First-principles data

Pb3S2Se (space group P-3m1), (11-20) face, slab thickness = 6.4 Å / PBEsol / electron work function 4.2 eV
tantalum vanadium carbide (TaVC2) (space group P4/mmm), (110) face, slab thickness = 10.8 Å / PBEsol / electron work function 3.9 eV
niobium tungsten molybdenum sulfide (NbWMoS6) (space group Cm), two-dimensional crystal, 2-layer-thick film / vdW-DF-C09 / electron work function 6.0 eV
TiReS4, Bi substituting for Re in a sheet, under -0.75% of biaxial strain in its plane, 25% Bi / PBE (remark: doubtful) / electron work function 5.8 eV
titanium nitride (TiN), thin film exposing the (110) face, around 9 Å in thickness / revPBE / electron work function 2.9 eV
SnBiSbTe4, neutral antisite Te on the Bi sublattice (Te_Bi) in a sheet, 28-site supercell / PBE / electron work function 4.7 eV
intermetallic MnFe3 (space group P-6m2), (11-20) face, slab thickness = 7.3 Å / PBEsol (remark: doubtful) / electron work function 4.6 eV
titanium tantalum silicide (TiTaSi2) (space group Immm), (100) face, slab thickness = 5.4 Å / PBE / electron work function 4.1 eV